Th3Si2 (P4/mbm), (201) surface
functional: r2SCAN
workfunction: 3.30 eV

C15 YIr2 (Fd-3m), (100) surface
functional: PBEsol
workfunction: 4.05 eV

Ba2GaSnN (P21/m), (10-1) surface
functional: r2SCAN
workfunction: 3.05 eV

Ta4GaB (P4/nbm), (101) surface
functional: r2SCAN
workfunction: 4.04 eV

AcTe3 (Cmcm), (010) facet
functional: rev-vdW-DF2
workfunction: 5.38 eV

B2 HfRu, (100) facet
functional: r2SCAN
workfunction: 3.24 eV

Ca2Rh3Si (R-3m), (01-12) facet
functional: r2SCAN
workfunction: 3.45 eV

Zr3AlN (Cmcm), (010) facet
functional: r2SCAN
workfunction: 3.81 eV

NiPdGe (P4/nmm), (001) facet, spin polarisation off
functional: r2SCAN
workfunction: 4.40 eV

Pt3Te2 (R32), (10-10) facet
functional: r2SCAN
workfunction: 4.86 eV

DyPd7Au4 (P-1), (-121) facet
functional: RPBE
workfunction: 4.62 eV

Mg2Ni3Si (R-3m), (10-11) facet, spin polarisation off
functional: r2SCAN
workfunction: 3.43 eV

Zr2Be2Pb (P4/mbm), (110) facet
functional: r2SCAN
workfunction: 4.24 eV

RbPd4S2 (Cmmm), (010) facet
functional: r2SCAN
workfunction: 1.26 eV

Co2PdNb4Se12 (C2/m), (40-3) surface, no spin
functional: r2SCAN+rVV10
workfunction: 5.57 eV

NiIrO4 (Cmmm), (010) facet
functional: r2SCAN
workfunction: 6.83 eV

Ti2CuIn (P4/mmm), (101) surface
functional: r2SCAN+rVV10
workfunction: 4.09 eV

TbTa2Os2 (I4/mmm), (105) facet
functional: PBEsol
workfunction: 3.66 eV

PrRh2Si2 (I4/mmm), (001) facet
functional: r2SCAN
workfunction: 2.45 eV

HfZr4C5 (I4/mmm), (112) surface
functional: PBEsol
workfunction: 3.82 eV

TaFeSi2 (Immm), (100) facet
functional: r2SCAN
workfunction: 4.25 eV

Th5Co2 (C2/c), (100) facet, spin polarisation off
functional: r2SCAN
workfunction: 2.74 eV

Sc2IrAg (Fm-3m), (111) facet
functional: r2SCAN+rVV10
workfunction: 3.45 eV

SbTe2 (P-3m1), (11-20) facet
functional: rev-vdW-DF2
workfunction: 4.65 eV